Al(C2H5)Cp adsorbed on Al-terminated θ-CuAl2(001); rev-vdW-DF2 (remark: a bond is so stretched that an adsorbate may be little more than its pieces); adsorbate-induced work function change, one adsorbate per 1.46 nm² -0.14 eV; highest harmonic wavenumber of the adsorbate 3089 cm-1
(100)-oriented Si0.5Ge0.5 in the 2×1 dimer reconstruction with one chemisorbed H at every dimer atom, C atom (in C5H3F6O2; bonded to 2 C and O) of reacted hexafluoroacetylacetone (enol) (turned into C5H3F6O2 (with H from the slab, on Si)), θ = 0.82 nm⁻²; r²SCAN on r²SCAN+rVV10 geometries (remark: one random arrangement of the alloy; other products may be lower); Q_Bader of C (ground state) 0.71 e; final-state Bader charge of C, including the core-hole charge -0.53 e; screening electrons gained by the adsorbate with the core hole (Bader count, which overstates charge transfer) 0.11
pseudomorphic Os on Cu(111); RPBE (remark: the same calculation in r2SCAN+rVV10 missed its lab check on wetting); formation energy per atom of monolayer 1 relative to the unstrained bulk metal (negative = wetting) 1.00 eV; layer 2 addition energy per atom, relative to the equilibrium bulk metal 0.33 eV; layer 3 addition energy per atom, relative to the equilibrium bulk metal 0.35 eV; formation energy of the first monolayer per unit area, from the bulk metal and the bare substrate 2.75 J/m^2; average energy per atom to desorb the whole first monolayer as free atoms 6.59 eV; energy per film atom to move the first monolayer from on top of the substrate to just below its top layer -0.04 eV
AlN(0001) with a mixed 3:1 NH2:NH3 termination, one group on every top Al atom, reaction N-H* + Ru(tmm)(CO)3 → N-Ru(CO)3(tmm·H)* (with one of the surface's NH2 pulled off it and onto the Ru in the product's settled form, so that the unit has no bond to the surface; Ru(tmm)(CO)3 = tricarbonyl(trimethylenemethane)ruthenium), 1.00 nm² supercell; ωB97M-V//r²SCAN+rVV10 (remark: r2SCAN+rVV10 missed its lab check on barriers; a lower path may exist; other bonds change too; the polar slab has an unscreened field); activation energy Ea referenced to the adsorbed state 2.79 eV; ETS relative to the separated reactants 2.24 eV
amorphous InGaZnO4 (a-InGaZnO4), O atom (bonded to 1 In and 2 Ga; 3.85 Å from the defect) at interstitial H (charge -1; as H on metal; nearest metals Zn at 1.6 Å, In at 2.1 Å, Zn at 2.8 Å, In at 3.0 Å and Ga at 3.3 Å); DFT-r2SCAN (remark: such values missed their lab check; a learned potential made the glass; usually not the lowest form at this charge); ¹⁷O quadrupolar coupling constant C_Q 4.98 MHz; asymmetry parameter of the nuclear quadrupole interaction 0.68
amorphous GaZnO_x (Ga/Zn = 2/1), O atom (bonded to 2 Ga and 1 Zn; 3.57 Å from the defect) at interstitial H (charge -1; as a hydroxyl; nearest metals Ga at 2.5 Å, Ga at 2.5 Å, Zn at 2.6 Å, Zn at 2.7 Å and Ga at 3.1 Å); DFT-r2SCAN (remark: such values missed their lab check; a learned potential made the glass; metals trap two of the electrons, and in HSE06 such forms are almost never as stable as charge +1; includes a lasting rearrangement of the glass); ¹⁷O quadrupolar coupling constant C_Q 4.72 MHz; asymmetry parameter of the nuclear quadrupole interaction 0.73
gaseous NHF⁻, triplet, in loosely held pieces, anion of: fluorohydridonitrogen; ωB97X-D3(BJ); vibrational wavenumber in the harmonic approximation (mode 1 out of 4, lowest first) 334 cm-1; vibrational wavenumber in the harmonic approximation (mode 2 out of 4, lowest first) 774 cm-1; vibrational wavenumber in the harmonic approximation (mode 3 out of 4, lowest first) 775 cm-1; vibrational wavenumber in the harmonic approximation (mode 4 out of 4, lowest first) 2372 cm-1
amorphous Ga2O3 (a-Ga2O3), O atom (neighbours Ga at 1.76 Å (which has 4 O), Ga at 1.80 Å (4 O)), melt-quench model no. 3, without defects, 1 eV smearing, energy calibration from the experimental ZnO peak position; r²SCAN with half a core hole (remark: such values missed their lab check; a learned potential made the glass); O K-edge absorption threshold (taken at a cross-section of 0.25 Mb) 532.28 eV; centroid energy of the O K-edge absorption spectrum between 528 and 548 eV 539.23 eV; X-ray absorption peak energy Ep (O K edge, 1st of 3 peaks) 535.1 eV; O K-edge absorption peak energy (2nd of 3 peaks) 539.6 eV; oxygen K-edge NEXAFS peak position (3rd peak out of 3) 546.8 eV